First-principles data

formula  symmetry  case  method  remark  result
alpha-GaPO₄  P3₁21  at 300 K  r2SCAN meta-GGA  -  lattice thermal conductivity 5.0 W/(m K); isotopically pure lattice thermal conductivity 5.0 W/(m K); lattice thermal conductivity in 100 nm grains 3.3 W/(m K); lattice thermal diffusivity 2.4 mm²/s; heat capacity weighted anharmonic linewidth percent of frequency 1.8
tetragonal Al2 Fe2 Ir1 Rh1 Zr2  P4̄m2  Ir-193 Mossbauer data  r2SCAN meta-GGA  -  quadrupole splitting (Ir) -0.12 mm/s; field gradient Vzz (Ir) -0.75 ×10²¹ V/m²; field gradient's asymmetry (Ir) 0.00
GdHg3  P63/mmc  -  r2SCAN meta-GGA  -  field gradient Vzz (Hg) -12.9 ×10²¹ V/m²; field gradient's asymmetry (Hg) 0.97
tetragonal K1 Na1 Nd1 O5 Ta1  P4/nmm  point defect W_{Ta}, in the growth that favours it most  r2SCAN with HSE06 band edges  -  formation energy with Fermi level in mid gap -0.92 eV
tetragonal Ir1 Mg1 Rh14  P4/mmm  Ir-193 Mossbauer data  r2SCAN meta-GGA  -  quadrupole splitting (Ir) 0.32 mm/s; field gradient Vzz (Ir) 2.04 ×10²¹ V/m²; field gradient's asymmetry (Ir) 0.00
orthorhombic N1 Sn1 V3  Cmcm  -  r2SCAN with spin–orbit coupling  -  magnetic anisotropy constant 0.0013 MJ/m³; magnetic anisotropy energy 0.0002 meV per magnetic atom
monoclinic Co1 S4 Zr2  Cm  -  r2SCAN meta-GGA  -  rms displacement along one axis at 0 K (Co) 0.045 Å; rms displacement along one axis at 0 K (Zr) 0.038 Å; rms displacement along one axis at 0 K (S) 0.048 Å
delafossite CuScO₂  R3̄m  point defect Cu_{Sc}  r2SCAN with HSE06 band edges  -  zero phonon line (hole capture at charge -2) 2.08 eV
tetragonal Co2 Mg1 Ta1  P4/mmm  -  r2SCAN with spin–orbit coupling  -  magnetic anisotropy constant -3.84 MJ/m³; magnetic anisotropy energy -0.70 meV per magnetic atom
orthorhombic Cu1 S2 Y1  P2₁2₁2₁  electron carriers  HSE06 with spin–orbit coupling  -  highest power factor over relaxation time (with a coefficient of at least 100 microvolt per K, 600 K) 25 ×10¹⁰ W/(m K² s)
Ti3Au2Ga3  Immm  -  r2SCAN meta-GGA  -  field gradient Vzz (Au) 8.73 ×10²¹ V/m²; field gradient's asymmetry (Au) 0.56; quadrupole coupling size (Au) 115 MHz; highest NQR line (Au) 60.7 MHz
LiUPuSe4  Imma  -  r2SCAN+rVV10  -  mean Bader basin volume (Li) 4.4 Å³; mean Bader basin volume (U) 20.9 Å³; mean Bader basin volume (Pu) 21.3 Å³; mean Bader basin volume (Se) 39.1 Å³
monoclinic B1 Bi1 O3  P2₁/c  point defect C_{O}, site 4e at 0.43 0.61 0.33  r2SCAN with HSE06 band edges  -  transition level above valence band (0/-2) 2.28 eV; transition level below conduction band (0/-2) 2.15 eV
monoclinic N3 Sn1 Th3  C2/m  -  r2SCAN meta-GGA  -  volume 22 Å³/atom
tetragonal Cr2 Pd9 Zn1  P4/mmm  -  r2SCAN with spin–orbit coupling  -  orbital moments (spins along c, Cr) 0.018 μB; orbital moments (spins along a, Cr) 0.019 μB
NbV2Ir  P42/mmc  -  r2SCAN meta-GGA  -  field gradient Vzz (Ir) -3.04 ×10²¹ V/m²; field gradient's asymmetry (Ir) 0.14; quadrupole coupling size (Ir) 59.9 MHz; highest NQR line (Ir) 30.1 MHz
amorphous Al₀.₇Si₀.₃O₁.₂N₀.₃–4H-SiC interface  -  -  r2SCAN meta-GGA  a learned potential made the glass  insulator density 2.695 g/cm³; insulator's optical permittivity 2.731
monoclinic Lu5 O12 Ru2  C2/m  (112̄) surface plane, O-terminated, with RuO₄ beneath, from the bulk band edges  HSE06 hybrid DFT  -  surface ionization energy 6.1 eV
hexagonal Er1 In1 Pd1  P6̄2m  -  r2SCAN meta-GGA  -  lowest plasmon 12.34 eV
orthorhombic Ag1 Ba2 Pt2  Immm  -  r2SCAN meta-GGA  -  field gradient Vzz (Pt) 34.0 ×10²¹ V/m²; field gradient's asymmetry (Pt) 0.78
cubic Cr2 Ru1 V1  F4̄3m  -  r2SCAN meta-GGA  -  spin wave stiffness 6860 meV Å²; exchange stiffness 53 pJ/m
monoclinic Mn1 Ni1 Te4  P2/m  -  r2SCAN with spin–orbit coupling  -  magnetic anisotropy constant 1.61 MJ/m³; magnetic anisotropy energy 1.5 meV per magnetic atom; magnetic anisotropy field 15 T; magnetic hardness parameter 5.30; bound on the energy product 14 kJ/m³
Cu(111) on AlPO4(10−12) (berlinite structure)  -  -  r2SCAN+rVV10  this method failed a lab check: a work of adhesion's change between two substrates  work of separation 0.63 J/m²; work of adhesion (at most twice the metal's surface energy) 0.63 J/m²; contact angle 131 degrees
monoclinic As2 H2 K1 O8 Sc1  C2/c  at 300 K  r2SCAN meta-GGA  -  four phonon percent of heat carrying phonons scattering 14; tunnelling percent of conductivity 38